Computed values

At the HSE06@PBE level, a SnSi2(100) slab [I-4m2, no. 119] (film thickness: 8.3 Å, termination: H) shows a computed band-gap energy of 1.44 eV. According to HSE06@PBE, Ag4WO4 [I4/mmm] has a computed band-gap energy of 1.17 eV. At the PBE level, a GaIn2P3(100) slab [I-4m2, no. 119] (t_film = 6.1 Å) shows a computed band-gap energy of 0.43 eV. According to revPBE, a (100) film of TiSi (about 11 Å thick) has a computed band-gap energy of 0.00 eV. According to PBE, a hexagonal-diamond Ge(10-10) slab [P63/mmc, no. 194] (film thickness: 10.4 Å, termination: H) has a computed band-gap energy of 0.71 eV. According to HSE06@PBE, ordered CsSn2Cl2.5Br2.5 [Cm, no. 8] has a computed band-gap energy of 3.80 eV. At the PBE level, Pt2CoTi3GeSi2 [Amm2, no. 38] shows a computed band-gap energy of 0.00 eV. At the PBE level, a cubic ZrN(110) slab (t_film = 8.1 Å) shows a computed band-gap energy of 0.00 eV. When bulk ZrN (NaCl type, Fm-3m) is measured, the band gap is 0 eV (a metal, no gap). According to rev-vdW-DF2, the (110) surface of zinc-blende InSb [F-43m] (11.5 Å film) has a computed band-gap energy of 0.48 eV. Experiment gives bulk InSb (zincblende, F-43m) a band gap of 0.18 eV (298 K). At the HSE06@PBE level, Rb4SeS [P4/mmm] shows a computed band-gap energy of 2.71 eV. At the PBEsol level, MgGaInO4 [R3m, no. 160] shows a computed band-gap energy of 2.07 eV. According to HSEsol, a rock-salt MgO(110) slab (t_film = 13.5 Å) has a computed band-gap energy of 3.50 eV. As measured, bulk MgO (rocksalt, Fm-3m) has a band gap of 7.67 eV (direct). At the HSE06 level, a LaOBiTe2(110) slab [P4/nmm, no. 129] (t_film = 4.2 Å) (remark: doubtful: the cells may differ in a second way, such as a distortion that only some of them made, so their differences needn't come from the stated change) shows a computed band-gap energy of 1.27 eV. At the LAK level, ordered Sc0.5Ga0.5N [P4/mmm, no. 123] (remark: doubtful: the gap is so narrow that the bands may be crossed or inverted) shows a computed band-gap energy of 0.12 eV. At the LDA level, a (001) thin film of NiSi (approximately 11 Å thick, with Al on the outermost Si sites) shows a computed band-gap energy of 0.00 eV. At the BLYP level, a WVN2(100) slab [Imm2, no. 44] (t_film = 7.0 Å) shows a computed band-gap energy of 0.00 eV. At the RPBE level, a MnSb4(110) slab [C2/m, no. 12] (t_film = 7.9 Å) shows a computed band-gap energy of 0.00 eV. At the HSE06 level, zinc-blende Si0.5Ge0.5 shows a computed band-gap energy of 1.12 eV. Experimentally, Si0.5Ge0.5 (alloy, amorphous) has an optical gap of 1.43 eV (film, hydrogenated a-Si,Ge:H, about 50 at.% Ge, magnetron sputtered, Tauc plot). At the HSE06 level, CrAlCdS4 [Imma, no. 74] shows a computed band-gap energy of 2.22 eV. According to HSE06+D3(BJ), a chalcopyrite GaCuSe2(110) slab (t_film = 4.0 Å) has a computed band-gap energy of 2.78 eV. As measured, bulk GaCuSe2 (I-42d) has a band gap of 1.68 eV (bulk). At the PBE level, Li4Zn4AsP3 [P-43m] shows a computed band-gap energy of 1.05 eV. At the HSE06@PBE level, the (110) surface of zinc-blende InP [F-43m] (16.9 Å film) shows a computed band-gap energy of 1.50 eV. When bulk InP (F-43m) is measured, the band gap is 1.34 eV (298 K). According to r²SCAN, a Ga2NP(11-20) slab [R3m, no. 160] (t_film = 5.3 Å) has a computed band-gap energy of 0.95 eV. At the HSE06@PBE level, a SnS(010) slab [Pnma, no. 62] (t_film = 6.0 Å) shows a computed band-gap energy of 1.13 eV. Experiment gives bulk SnS (Pnma) a band gap of 1.1 eV.